Crystal & Space group & Case & Method & Remark & Result & measured \\
\hline
Na2 O5 Si2 & #123 & -1% biaxial strain in the (100) plane & GGA-PBE & - & E$_{strained}$ − E$_{unstrained}$ 0.067 meV/atom; half-trace of the in-plane stress tensor (compression negative) -0.272 GPa & - \\
Hf2ZrTiO8 & R3m & - & r2SCAN+D3(BJ)-ATM & - & conduction-band effective mass 2.75 m0 & - \\
platinum thallium sulfide Pt$_{2}$TlS$_{3}$ & #164 & +1.5% biaxial strain in the (0001) plane, other dimensions held & GGA-PBE & - & E$_{strained}$ − E$_{unstrained}$ 3.966 meV/atom; half-trace of the in-plane stress tensor (compression negative) 1.832 GPa & - \\
barium hafnium aluminum arsenide Ba$_{3}$Hf$_{3}$Al$_{2}$As$_{2}$ & #115 & - & SevenNet-l3i5 (machine-learned potential) & - & lowest q = 0 optical phonon frequency ν$_{opt}$ (minus sign if imaginary) -61.85 cm^-1 & - \\
zirconium tin sulfide ZrSnS$_{4}$ & - & 2D slab, on the lattice of ZrSnSe4 & HSE & - & calculated direct gap E$_{g}$,dir 1.548 eV & - \\
Li2GeMoS6 & R-3 & - & DFT-LDA & - & DOS within ~0.2 eV of E$_{F}$ 0.248 states/eV per atom & - \\
cadmium tin phosphide CdSnP$_{2}$ & #160 & - & AM05 & doubtful: it includes the strain energy of another functional's geometry & formation energy -0.02 eV/atom & CdSnP2 (I-42d): formation enthalpy = -89.8 kJ/mol \\
Cd4ZnTe5 & Imm2 & -3% biaxial strain in the (001) plane, other dimensions held & r²SCAN & doubtful & E$_{strained}$ − E$_{unstrained}$ 19.54 meV/atom & - \\
bismuth gallium nitride BiGa$_{2}$N$_{3}$ & #156 & - & DFT-LDA & doubtful & formation energy -0.19 eV/atom & - \\
cesium titanium bromide CsTiBr$_{3}$ & #194 & - & DFT-LDA & - & DOS within ~0.2 eV of E$_{F}$ 0.588 states/eV per atom; electron spin polarization in an energy window around E$_{F}$ 74.59 % & - \\
WPt$_{3}$ intermetallic & #139 & -2.25% biaxial strain in the (001) plane & PET-OMat-S (machine-learned potential) & without LO-TO splitting & maximum zone-center phonon frequency (no LO-TO splitting) 194 cm^-1 & - \\
strontium lead tin oxide Sr$_{2}$PbSnO$_{6}$ & #123 & - & SevenNet-l3i5 (machine-learned potential) & - & volume per atom 14.9 Å³/atom & - \\